compound  symmetry  case  method  remark  result
Fe₂PtNi₅  Pbam  -  PBEsol+DMFT  -  maximum PM-phase persistent d-shell moment 2.624 μ_B; largest equal-time local magnetic moment of any d shell 2.820 μ_B
InGa2PAs2  P3m1  Se substituting for P (site 2 of 2), 1 in 8  HSE  doubtful: it includes the strain energy of another functional's geometry  substitution energy 0.41 eV
Y₂Ir₆B  Fm-3m  -  GGA-PBEsol  -  max. Γ phonon freq. (computed cell) 618.4 cm⁻¹; νH 0.280; vL (polycrystal) 5.024 km s⁻¹; polycrystalline transverse sound velocity 2.776 km s⁻¹; Debye temperature ΘD from the average sound velocity 373.0 K
Sr₂MnTeO₆  I4/m  (100) surface plane, 8.4 Å film  r²SCAN  not the ground state  surface formation energy 0.83 J m-2
Sr3ZnTaNbO9  P3m1  -  DFT-LDA  -  calculated band gap Eg 3.10 eV
Ba₂SrMg  P4/mmm  (110) surface plane, 18.3 Å film  MS0  doubtful  DOS within ~0.2 eV of EF 1.240 states/eV per atom
ScBN₂  P3m1  (11-20) surface plane, 6.1 Å film  GGA-PBEsol  -  electron affinity χ 1.55 eV
Ru2CoAl2  I4/mmm  (101) surface, 9.0 Å film  HSE  -  workfunction 3.87 eV
rhombohedral BiAlO₃  R3c  point defect Ca_Bi, 1 in 8  r²SCAN  -  calculated width of the largest electronic gap close to EF 3.627 eV; calculated highest occupied to lowest unoccupied eigenvalue gap 0.000 eV
Pt₄Ni₅  I4/mmm  -  SevenNet-0 (machine-learned potential)  -  ΔEf 0.03 eV atom⁻¹
SnPtS₄  P2/m  -  RPA@r²SCAN  -  mixing energy relative to SnS₂ and PtS₂ in the P-3m1 structure -18.76 meV/atom
AuAg₄  R-3m  -  vdW-DF-C09  doubtful: it includes the strain energy of another functional's geometry  ΔEf -0.01 eV atom⁻¹
ordered Ta₀.₂₅Nb₀.₇₅Se₂  P-3m1  -  r²SCAN  doubtful: it includes the strain energy of another functional's geometry  mixing energy relative to TaSe₂ and NbSe₂ in the P-3m1 structure -1.969 meV/atom
InAl₇PAs₇  Cm  point defect V_As (q = 0) (site 4 of 5), 32-atom cell  r²SCAN  doubtful  calculated width of the largest electronic gap close to EF 0.473 eV
BaGaSnH  P3m1  -  MACE-MPA-0 (machine-learned potential)  -  atomic volume 24.3 A^3/atom
MgCdSSe  Pm  (010) surface plane, 14.6 Å film  GGA-PBEsol  -  electron affinity χ 4.13 eV
YPt2B  P3212  Ir substituting for Pt, 1 in 18  PET-OMat-S (machine-learned potential)  -  substitution energy 0.51 eV
post-perovskite CaIrO₃  -  -  r²SCAN+SOC  -  DOS within ~0.4 eV of EF 0.451 states/eV per atom
ZnCd₅Se₃TeS₂  Pm  -  Stillinger-Weber (force field)  -  polycrystalline transverse sound velocity 2.397 km s⁻¹; Debye temperature ΘD from the average sound velocity 265.4 K
Sc₂SiO₅  I4₁/amd  point defect V_Sc (q = 0), 32-atom cell  DD-r²SCANH  -  calculated width of the largest electronic gap close to EF 2.727 eV; calculated highest occupied to lowest unoccupied eigenvalue gap 0.000 eV; net spin magnetic moment per cell 3 μ_B; maximum local spin moment 0.704 μ_B
CsCaMnCl6  C2  neutral Cl interstitial, 27-atom cell, from the pure elements  MACE-MPA-0 (machine-learned potential)  -  defect formation energy -0.42 eV
TaRhNi₄  F-43m  point defect V_Ni (q = 0), 24-atom cell  BLYP  -  DOS within ~0.4 eV of EF 1.200 states/eV per atom
TlCoCl₃  P6₃/mmc  point defect Oᵢ (q = 0), 30-atom cell  GGA-PBEsol  -  DOS within ~0.4 eV of EF 0.635 states/eV per atom; degree of spin polarisation around EF -64.86 %; net spin magnetic moment per cell 17.99 μ_B; maximum local spin moment 2.416 μ_B
YSi₃  I4/mmm  point defect Ru_Y (17-fold site), 1 in 8  HSE  doubtful  substitution energy 2.32 eV